Computed values

gas-phase BFI2 fragmenting into BI2 and atomic fluorine; B2GP-PLYP-D3(BJ)//ωB97X-D3(BJ) (remark: not checked against measurements); dissociation energy at 0 K: 6.83 eV
Ca-doped SrTiO3 perovskite (6 Ca replacing Sr per 8 f.u.), single SQS cell clamped at its stress-free shape and volume, P42mc space group, pseudocubic setting with a ≤ b ≤ c, one domain, T = 0 K; r2SCAN+rVV10 with PBEsol's Born charges and ε∞ (remark: this method missed its lab check; the perovskite cell's tilts and polarity may come from its cation order; the cell is polar, so this may be a frozen ferroelectric's response; omits the quantum motion that keeps real SrTiO3 non-polar); mean static dielectric constant ε_0: 125; static dielectric constant ε_0 in the a direction: 164; static relative permittivity along the b axis: 164; c-axis static dielectric constant: 47.0
the reaction EtCpH* → (EtCp)* + H* on Al/Ir-terminated IrAl(110), EtCpH: 1-ethylcyclopentadiene; harmonic transition-state theory on optB88-vdW//rev-vdW-DF2 (remark: the same calculation in rev-vdW-DF2 missed its lab check on barriers); log10 of the forward rate constant in s⁻¹ at 200 °C: 3.4; log10 of the forward rate constant in s⁻¹ at 300 °C: 5.1; log10 of the forward rate constant in s⁻¹ at 400 °C: 6.3; 300 °C reverse rate constant per site at unit coverages, log10(k/s⁻¹): 2.4; log10 of the probability of reaction per surface impingement from the gas at 300 °C: 0.0
surface-bound Al(CH3CH(CH2)CH3)2Cl on Al3Ta(110) with aluminum termination; rev-vdW-DF2 (remark: a pose with a barely broken bond is lower; some starts fell apart, so it may be short-lived); Al-Cl bond length of the adsorbed species: 2.40 Å
a-Al2O3 with an OH site density of 7.2 sites/nm², reaction [C6H13S]* + MoCl5 → Cl* + [C6H13S]MoCl4 at a full inhibitor layer of hexanethiol (bound by HexSH + OH* → C6H13S* + H2O; 4.5 per nm²), A = 1.11 nm² per cell; optB88-vdW//r2SCAN+rVV10 (remark: not checked against measurements; one patch of a glass that a learned potential made; the separated products may be too high; the slab has a lower form); ΔE, separated reactants → separated products: 0.12 eV
Au (Fm-3m), Ir_Au at the ISF on the (111) plane; r2SCAN (VASP); V_rel (far from the fault): -3.8 Å³
gas-phase dissociation BMe2(OMe) → BMe2 + OCH3; CCSD(T)//ωB97X-D3(BJ) (remark: not checked against measurements); dissociation energy at 0 K: 5.90 eV
gas-phase reaction WO2 → WO + O; a collision-limit estimate on ωB97M-V//PBE0-D3(BJ) (remark: not checked against measurements; unsure, as CCSD(T) disagrees; spin-contaminated; spin-orbit coupling is treated only roughly; a ground state's spin is unsure); log10 of an upper bound on the high-pressure rate constant in s⁻¹ at 200 °C: -53.4; log10 of an upper bound on the high-pressure rate constant in s⁻¹ at 300 °C: -41.2; log10 of an upper bound on the high-pressure rate constant in s⁻¹ at 400 °C: -32.6
RhCl(CO)2 + Si2Cl6 → Rh(SiCl3)(CO)2 + SiCl4 (silylation, gas phase); ωB97M-V//ωB97X-D3(BJ); Eckart tunnelling correction κ for the highest-energy TS at 100 °C: 1; Eckart tunnelling correction κ for the highest-energy TS at 200 °C: 1; Eckart tunnelling correction κ for the highest-energy TS at 300 °C: 1; Eckart tunnelling correction κ for the highest-energy TS at 400 °C: 1
surface reaction Al(CH3)Cl_ads → Al(CH3)_ads + Cl_ads on single-crystal Cu(111); RPBE//rev-vdW-DF2 (remark: the saddle has no imaginary mode on a rigid slab); activation energy (E_a) relative to the adsorbed reactant state: 0.37 eV
zinc-blende GaP, zinc substitutional on gallium (Zn_Ga), charge state -1, free-carrier scattering neglected; r2SCAN + T-matrix and Boltzmann transport (remark: this method missed its lab check on dopants that give free carriers; the defect's scattering is probably a little low); defect concentration n_d that lowers κ_L by 10% at room temperature: 9.1e+19 cm^-3
wurtzite Al0.75Sc0.25N doped with 16.7% Y on the cation sites, (0001) epitaxial film, biaxial strain of -2%, alloy modelled by one Al28Sc12Y8N48 SQS, spatially uniform P reversal passing through hexagonal BN-like layers; HSE06 on r2SCAN+rVV10 geometries (remark: not checked against measurements); ΔE_sw (switching barrier): 355.3 meV per formula unit
reaction Hf(N(CH3)2)* + H* → Hf* + HN(CH3)2* on Si-terminated HfSi(210) (axes b < c < a); harmonic transition-state theory on optB88-vdW//rev-vdW-DF2 (remark: the same calculation in rev-vdW-DF2 missed its lab check on barriers; a lower minimum lies just before the saddle; only an estimate, as no saddle converged); lg(k_f/s⁻¹) at 200 °C, site-normalised, unit coverages: -2.6; lg(k_f/s⁻¹) at 300 °C, site-normalised, unit coverages: 0.2; lg(k_f/s⁻¹) at 400 °C, site-normalised, unit coverages: 2.1
CoSi (P2_13), native silicon interstitial (Si_i); PBEsol + transition-state theory with r2SCAN vibrations (remark: the same calculation in r2SCAN missed its lab check on diffusion in compounds; its lowest form is Si on Co's site plus Co interstitial); log10 D_d (D_d in cm²/s, diffusivity of the defect itself, T = 300 °C): -7.6
Sr2Pd3P3 (Immm), r2SCAN structure, axes a < b < c; r2SCAN with spin–orbit coupling + Boltzmann transport with a constant mean free path (remark: the same calculation in r2SCAN missed its lab check; so anisotropic that a polycrystal's value can lie far from the mean); apparent charge-carrier density from the modulus of the mean Hall constant at 295 K: 1.23 ×10²² cm⁻³; Hall mobility per nm of mean free path at 295 K: 1.79 cm²/(V s)
rutile TiO2 codoped with 1 Ga_Ti and 1 P_Ti per 8 f.u., lowest-energy config. found, stress = 0, SG Cm; r2SCAN+rVV10 (remark: not checked against measurements; functionals give different space groups); fractional contribution of oxygen to the valence band edge: 0.97; Ti weight at the conduction band minimum (CBM): 0.90; O weight at the conduction band minimum (CBM): 0.09
TiCl4(ads) on a-Ta2O5, OH site density 4.7 /nm², associative (non-dissociative) adsorption at 0.79 nm⁻²; RPBE-D3//r2SCAN+rVV10 (remark: not checked against measurements; distant slab atoms move, so it may depend on the cell's size; one small patch, and a learned potential made the glass; the surface is metastable, as it has a lower form); ΔE_ads (negative means binding): -0.99 eV
aqueous reaction HF + H10N6Si4 (SMILES N1[SiH]2N[SiH]3N[SiH]1N[SiH](N2)N3) → H11FN6Si4 (SMILES N[SiH]1N[SiH]2N[SiH](F)N[SiH](N1)N2), 1 molar in pure water, molecules treated as undissociated, explicit solvent omitted; r2SCAN-D4/SMD//B3LYP-D4 (remark: checked against only a few measurements; the continuum hydrates HF too weakly); ΔG of reaction (25 °C): -146.1 kJ/mol
single Rh adatom at an A-type step on Rh(111) with 50% Co in the edge row, at every other site; transition-state theory on RPBE with PBEsol's prefactor (remark: the same calculation in r2SCAN+rVV10 missed its lab check on barriers; the added element's arrangement is assumed; the prefactor is assumed, and may be tenfold off); exchange rate per path for step descent at 25 °C: 2.4e+08 s⁻¹; exchange rate per path for step descent at 100 °C: 1.5e+09 s⁻¹; exchange rate per path for step descent at 250 °C: 1.3e+10 s⁻¹; exchange rate per path for step descent at 400 °C: 4e+10 s⁻¹
O(ads) on Si-precovered, Si-terminated C54-TiSi2(111) (13.2 Si adatoms per nm²), in-plane cell area 1.36 nm²; RPBE//rev-vdW-DF2 (remark: the same calculation in rev-vdW-DF2 missed its lab check on clean surfaces; the search may have missed a lower arrangement of the layer); ΔE_f [H2O(g)/H2(g) reference]: -0.49 eV; E_ads − E_ads(clean surface), positive if weaker: 0.25 eV
amorphous InGaZnO4 quenched at 3 K/ps, Zn atom (bonded to 5 O; 2.90 Å from the defect) at an O vacancy holding two H (charge +2; as one H on metal and a hydroxyl; the missing O was bonded to 1 In, 1 Ga and 1 Zn; nearest metals In at 2.0 Å, Ga at 2.0 Å, Zn at 2.5 Å, Zn at 2.9 Å and Ga at 2.9 Å); r2SCAN meta-GGA (remark: not checked against measurements; a learned potential made the glass; without the cell's charged background, about 0.2 eV higher per unit of positive charge; with the core hole its sign may differ); initial-state Zn 1s binding energy relative to the average for zinc in the defect-free film: 0.26 eV; initial-state chemical shift of the Zn 1s XPS binding energy from the same atom's defect-free value: 0.09 eV
the aqueous oxidation of the Ge-Si bond of GeH2(OH)-SiH3 (a cluster model of SiGe) by HO2⁻, 3 further explicit waters, etchant at 1 mol/L, multistep oxidation; ωB97M-V/C-PCM//B3LYP-D4 (remark: this method missed its lab check); Gibbs free energy of the reactant complex relative to the separated reactants at 25 °C: 5.4 kJ/mol; ΔG‡(TS1) vs. separated reactants (Si–O formation + H transfer, 25 °C): 22.4 kJ/mol; Gibbs free energy of the intermediate (bond intact) relative to the separated reactants at 25 °C: -2.8 kJ/mol; Gibbs energy of the second transition state relative to the separated reactants (Ge-O forms, Ge-Si breaks and O-O breaks, 25 °C): 19.8 kJ/mol; free energy of the product complex with respect to the isolated reactants at 25 °C: -459.9 kJ/mol
HfZrO4 (Pc), C on O's site next to N on O's site, polar orthorhombic phase, Hf and Zr in alternate (001) planes, charge +1, on the O site with 2 Hf at 2.12 to 2.24 Å and 2 Zr at 2.15 to 2.26 Å and the O site with 2 Hf at 2.13 to 2.25 Å and 2 Zr at 2.13 to 2.26 Å, atom: Zr with 5 O at 2.04 to 2.28 Å, 1 N at 2.17 Å and 1 C at 2.20 Å, 2.2 Å from the defect; HSE06 ΔSCF on r2SCAN geometries (remark: such values missed their lab check, which had only other elements); ΔBE(Zr 3d) vs. defect-free bulk: -1.23 eV
beta-Ga2O3, germanium–vacancy complex (Ge_Ga–V_Ga), charge -2, on the Ga site with 4 O at 1.84 to 1.87 Å, atom: O with 3 Ga at 1.89 to 1.94 Å, 2.0 Å from the defect; PBEsol ΔSCF on r2SCAN geometries (remark: such values missed their lab check); O 1s core-level shift relative to the same site in the perfect crystal: -1.85 eV; O 1s core-level shift with respect to the site-averaged pristine bulk value: -1.74 eV
AlRh (Pm-3m), freestanding [110]-oriented nanowire, 0.98 nm in diameter,, wire stoichiometry Al12Rh12, 24 atoms in the 1D unit cell; PBEsol on rescaled r2SCAN geometries; density of states at the Fermi level: 0.350 states/(eV atom)
Al(N(CH3)2)I* → AlI* + N(CH3)2* on the Al/Sc-terminated Al3Sc(111) surface; RPBE//rev-vdW-DF2 (remark: this method puts whole depositions too far uphill); reaction energy relative to isolated adsorbed species, without coadsorbate interactions: 0.27 eV
an isolated pair of neutral S and Tl atoms, lowest electronic state found, relative to the separate atoms; scalar-relativistic ωB97M-V (remark: not checked against measurements); V(r = 0.7 Å): 629.6 eV; V(r = 0.8 Å): 380.8 eV; V(r = 0.9 Å): 233.9 eV
CHNC(CH3)NC* dissociation into CH3C(N)NC* and CH* on Ir(111); RPBE//rev-vdW-DF2; activation energy (E_a) relative to the adsorbed reactant state: 1.45 eV
gas-phase dissociative electron attachment e⁻ + SnH2(vinyl) → SnH(vinyl) + H⁻; ωB97M-V//ωB97X-D3(BJ) (remark: not checked against measurements); E_th (thermochemical, 0 K): 1.17 eV
polar orthorhombic (Pca21) HfO2 with V on 3.12% of the cation sites and N on 1.56% of the anion sites, mechanically free, single Hf31VO63N SQS, monodomain, long axis as 1, polarization as 3, sign of P taken from the fluorite reference; HSE06 hybrid DFT (remark: not checked against measurements); piezoelectric tensor component e33: -1.37 C m⁻²; piezoelectric tensor component e31: -2.31 C m⁻²; piezoelectric tensor component e32: -1.57 C m⁻²; piezoelectric tensor component e15: -0.44 C m⁻²; piezoelectric tensor component e24: 0.52 C m⁻²
HCl(aq) + Ga(OH)2(OGaF(OH)(H2O))(H2O)(aq) → GaFCl(OH)(H2O)(aq) + Ga(OH)3(H2O)(aq), 1 molar in pure water, molecules treated as undissociated, explicit solvent omitted; ωB97M-V/C-PCM//B3LYP-D4 (remark: checked against only a few measurements); ΔG of reaction (25 °C): -15.5 kJ/mol
Mg/Ti co-substituted wurtzite GaN with cation-site fractions of 16.7% Mg and 16.7% Ti, fully relaxed, one Ga32Mg8Ti8N48 SQS, lowest unconstrained polarization switching pathway found for 48 f.u.; r2SCAN meta-GGA (remark: not checked against measurements); ΔE_sw (switching barrier): 89.7 meV per formula unit